Calculated properties

According to r2SCAN, a Ga atom (bonded to 4 O; 3.00 Å from the defect) at an O vacancy (charge +2; the missing O was bonded to 3 Ga; nearest metals Ga at 1.9 Å, Ga at 2.2 Å, Ga at 2.3 Å, Ga at 3.0 Å and Ga at 3.5 Å) in amorphous Ga-Zn oxide (Ga:Zn = 5:1) (remark: not checked against measurements; a learned potential made the glass; without the cell's charged background, about 0.2 eV higher per unit of positive charge; with the core hole its sign may differ) has an initial-state Ga 1s binding-energy shift (relative to its element's mean in the defect-free film) of 0.23 eV and an initial-state Ga 1s binding-energy shift (relative to the same atom without the defect) of 0.18 eV.

According to r2SCAN, a Ga atom (bonded to 4 O; to 5 O without the defect; 2.33 Å from the defect) at interstitial H (charge +1; as a hydroxyl; nearest metals Ga at 2.3 Å, Ga at 2.3 Å, Ga at 2.5 Å, Ga at 2.5 Å and Ga at 3.1 Å) in a-Ga2O3 (remark: not checked against measurements; a learned potential made the glass; without the cell's charged background, about 0.2 eV higher per unit of positive charge; with the core hole its sign may differ) has an initial-state Ga 1s binding-energy shift (relative to its element's mean in the defect-free film) of -0.14 eV and an initial-state Ga 1s binding-energy shift (relative to the same atom without the defect) of -0.01 eV.

According to r2SCAN, a Ga atom (with a share of the trapped electrons; neighbours O at 1.89, 1.95 and 1.98 Å; nearest metal Ga at 2.59 Å; 1.41 Å from the defect) at an O vacancy (charge 0; the missing O was bonded to 3 Ga; nearest metals Ga at 1.4 Å, Ga at 1.6 Å, Ga at 2.8 Å, Ga at 3.2 Å and Ga at 3.4 Å) in amorphous In-Ga-O with In:Ga = 1:5 (remark: not checked against measurements; a learned potential made the glass; with the core hole its sign may differ) has an initial-state Ga 1s binding-energy shift (relative to its element's mean in the defect-free film) of 0.34 eV and an initial-state Ga 1s binding-energy shift (relative to the same atom without the defect) of 0.20 eV.

At the r2SCAN level, a Ga atom (bonded to 4 O; 3.67 Å from the defect) at an O vacancy holding one H (charge +1; as H on metal; the missing O was bonded to 1 Ga and 3 Zn; nearest metals Zn at 1.9 Å, Zn at 1.9 Å, Ga at 2.4 Å, Zn at 3.0 Å and Ga at 3.4 Å) in non-crystalline In–Ga–Zn oxide with [In]:[Ga]:[Zn] = 1:3:2 (remark: not checked against measurements; a learned potential made the glass; without the cell's charged background, about 0.2 eV higher per unit of positive charge; with the core hole its sign may differ) shows an initial-state Ga 1s binding-energy shift (relative to its element's mean in the defect-free film) of 0.18 eV and an initial-state Ga 1s binding-energy shift (relative to the same atom without the defect) of 0.06 eV.